diamond cubic silicon, Sn-vacancy complex (Sn_{Si}–V_{Si}), total spin moment of 1 μB in the +1 charge state and 2 μB in the 0 charge state; DD-r2SCAN (remark: it has rearranged away from the named sites; the spin is unsure; such values missed their lab check); relaxation energy (charge +1, from the geometry of charge 0): 0.03 eV; Huang Rhys factor (charge +1, from the geometry of charge 0): 1.0; effective phonon energy (charge +1, along the +1/0 configuration coordinate): 25 meV; relaxation energy (charge 0, from the geometry of charge +1): 0.03 eV; Huang Rhys factor (charge 0, from the geometry of charge +1): 1.1; effective phonon energy (charge 0, along the +1/0 configuration coordinate): 27 meV
monoclinic HfO2 (space group P21/c), P on O's site, on the O site with 4 Hf neighbours at a mean 2.20 Å, net spin 0 μB at charge +5 and 1 μB at charge +4, in a metastable form at charge +5; hybrid DFT (HSE06) (remark: it has rearranged away from the named sites; one charge is never the lowest (negative U); an unsure charge correction; such values missed their lab check); relaxation energy (charge +5, from the geometry of charge +4): 2.09 eV; relaxation energy (charge +4, from the geometry of charge +5): 2.40 eV
β-silicon nitride, interstitial N (Nᵢ), M_tot = 1 μ_B at q = 0, M_tot = 0 μ_B at q = -1, metastable state at q = 0; DD-r2SCAN (remark: such values missed their lab check); relaxation energy (charge 0, from the geometry of charge -1): 1.58 eV; Huang Rhys factor (charge 0, from the geometry of charge -1): 32; effective phonon energy (charge 0, along the 0/-1 configuration coordinate): 46 meV; relaxation energy (charge -1, from the geometry of charge 0): 1.70 eV; Huang Rhys factor (charge -1, from the geometry of charge 0): 30; effective phonon energy (charge -1, along the 0/-1 configuration coordinate): 52 meV
InGaZnO4 (space group P2/m), Se on O's site, with its cations ordered, on the O site with 1 Ga + 3 In neighbours at a mean 2.15 Å, net spin 1 μB at charge +1 and 0 μB at charge 0, in a metastable form at charge +1; DFT (r2SCAN) (remark: one charge is never the lowest (negative U); from an extrapolated curve; such values missed their lab check); relaxation energy (charge +1, from the geometry of charge 0): 0.52 eV; Huang Rhys factor (charge +1, from the geometry of charge 0): 17
quartz (silica) (space group P3₂21, No. 154), oxygen–silicon divacancy (V_{O}–V_{Si}), total spin moment of 1 μB in the -1 charge state and 0 μB in the -2 charge state; DD-r2SCAN (remark: it has rearranged away from the named sites; such values missed their lab check); relaxation energy (charge -1, from the geometry of charge -2): 1.43 eV; Huang Rhys factor (charge -1, from the geometry of charge -2): 34; effective phonon energy (charge -1, along the -1/-2 configuration coordinate): 35 meV; relaxation energy (charge -2, from the geometry of charge -1): 1.48 eV; Huang Rhys factor (charge -2, from the geometry of charge -1): 34; effective phonon energy (charge -2, along the -1/-2 configuration coordinate): 36 meV
wurtzite GaN (space group P63mc), Pb on Ga's site, net spin 1 μB at charge 0 and 0 μB at charge -1; DFT (r2SCAN) (remark: one charge would lose its carrier to a band; such values missed their lab check); relaxation energy (charge 0, from the geometry of charge -1): 0.58 eV; Huang Rhys factor (charge 0, from the geometry of charge -1): 11; effective phonon energy (charge 0, along the 0/-1 configuration coordinate): 44 meV; relaxation energy (charge -1, from the geometry of charge 0): 0.44 eV; Huang Rhys factor (charge -1, from the geometry of charge 0): 9.3; effective phonon energy (charge -1, along the 0/-1 configuration coordinate): 39 meV
4H-silicon carbide, interstitial Co atom (Coᵢ), M_tot = 2 μ_B at q = +1, M_tot = 1 μ_B at q = 0, metastable state at q = +1; DFT (r2SCAN) (remark: one charge is never the lowest (negative U); such values missed their lab check); relaxation energy (charge +1, from the geometry of charge 0): 0.41 eV; Huang Rhys factor (charge +1, from the geometry of charge 0): 12; effective phonon energy (charge +1, along the +1/0 configuration coordinate): 30 meV; relaxation energy (charge 0, from the geometry of charge +1): 0.43 eV; Huang Rhys factor (charge 0, from the geometry of charge +1): 12; effective phonon energy (charge 0, along the +1/0 configuration coordinate): 31 meV
cubic diamond (carbon), substitutional Ga atom (Ga_{C}), total spin moment of 2 μB in the +1 charge state and 1 μB in the 0 charge state; hybrid DFT (HSE06) (remark: such values missed their lab check); relaxation energy (charge +1, from the geometry of charge 0): 0.18 eV; Huang Rhys factor (charge +1, from the geometry of charge 0): 2.7; effective phonon energy (charge +1, along the +1/0 configuration coordinate): 67 meV; relaxation energy (charge 0, from the geometry of charge +1): 0.23 eV; Huang Rhys factor (charge 0, from the geometry of charge +1): 2.8; effective phonon energy (charge 0, along the +1/0 configuration coordinate): 81 meV